When trigonal Ta₃Co₂Mo₄ in P-3m1 (keeping the Ta₃W₂Mo₄ lattice) is calculated with HSE06 hybrid DFT, the density of states N(E) averaged over approximately E_F ± 0.2 eV is 0.683 states/eV per atom, the near-E_F spin polarization is 22.63 % and the largest on-site spin moment is 2.185 Bohr magnetons.
We ran r²SCAN+D3(BJ) on trigonal TiSn₃S₆Te₂ in P3m1 and found that its density of states N(E) averaged over approximately E_F ± 0.4 eV is 0.259 states/eV per atom.
We ran WC on orthorhombic TlVF₈ in Amm2 (+1% [001] uniaxial strain) and found that its orientationally averaged effective hole mass (harmonic average) is 0.963 mₑ.
We ran WC on tetragonal HfTiGe₂O₈ in I-4 (-1.6% isotropic strain within the (001) plane) and found that its calculated energy band gap is 2.75 eV.
We ran HSE06 hybrid DFT on CaAgSb in P-6m2 (remark: doubtful: it includes the strain energy of another functional's geometry) and found that its E_f is -0.75 eV/atom.
We ran r2SCAN meta-GGA on rhombohedral Lu₃HfZn₂Al₆ in R3m and found that its density of states N(E) averaged over approximately E_F ± 0.4 eV is 0.535 states/eV per atom.
When trigonal Mn₆CN₂ in P-31m is calculated with r2SCAN meta-GGA, the calculated energy band gap is 0.00 eV.
When trigonal CsLiZnF₆ in P-31c is calculated with DFT-LDA (remark: doubtful: it includes the strain energy of another functional's geometry), the E_f is -2.22 eV/atom.
When AlB2N3 in C2/m is calculated with r²SCAN+rVV10, the mean atomic volume is 10.3 Å³/atom.
We ran SevenNet-l3i5 (machine-learned potential) on In4AlP4Sb in Imm2 (remark: without LO-TO splitting) and found that its highest-frequency Γ mode without LO–TO splitting is 382 1/cm.
We ran r2SCAN meta-GGA on orthorhombic Ti₂BN in Cmcm ([010] axis strained by +3%, remaining dimensions unchanged) and found that its density of states N(E) averaged over approximately E_F ± 0.2 eV is 0.369 states/eV per atom, its ΔE vs. the undeformed cell is 10.20 meV/atom and its uniaxial stress (tension positive) is 10.65 GPa.
We ran RPA@r²SCAN on cubic TiTcPdAl in F-43m and found that its E_f is -0.68 eV/atom.